Computed values

harmonic transition-state theory on rev-vdW-DF2 gives Si2H6* dissociation to 2 SiH3* on Mo(321) pre-covered with 10.8 F atoms/nm² (1.11 nm² cell) (remark: this method missed its lab check on clean surfaces' barriers; the layer rearranges into a higher form than its reference, and a lower one may exist; the barrier may be too low, as DFT didn't follow the whole path) a log10 k_b (s⁻¹ per site, unit coverages) at 300 °C of 2.9 and a log10 γ (reaction probability per gas-phase collision with the surface, no blocking by the layer, 300 °C) of -0.8.
harmonic transition-state theory on optB88-vdW//rev-vdW-DF2 gives HF(ads) → F(ads) + H(ads) on Ru(0001) with 11.8 F atoms per nm² preadsorbed (1.02 nm² cell) (remark: the same calculation in rev-vdW-DF2 missed its lab check on clean surfaces' barriers) a log10 k_b (s⁻¹ per site, unit coverages) at 300 °C of 8.3 and a log10 γ (reaction probability per gas-phase collision with the surface, no blocking by the layer, 300 °C) of -11.4.
harmonic transition-state theory on RPBE//rev-vdW-DF2 gives the reaction RhCp(CO)2* + O* → RhCp(CO)* + CO2* on Rh(111) (remark: an adsorbate's ring lies on the surface, and has nearly left its metal; a lower path, on which other bonds change too, may exist) a log10 k_b (s⁻¹ per site, unit coverages) at 300 °C of 1.5.
harmonic transition-state theory on r2SCAN+rVV10//rev-vdW-DF2 predicts that CpIr(COD)* -> CpIr(cyclo[CH2CH2CHCHCH2CHCHCH])* + H* on iridium(100) (cod: 1,5-cyclooctadiene) (remark: the same calculation in rev-vdW-DF2 missed its lab check on barriers; an adsorbate's ring lies on the surface, and has nearly left its metal) has a log10 k_b (s⁻¹ per site, unit coverages) at 300 °C of -25.9.